Calculated properties

CuCdAlS3 (Cm), (010) surface, 7.6 Å film by BEEF-vdW -> computed smallest direct gap 1.569 eV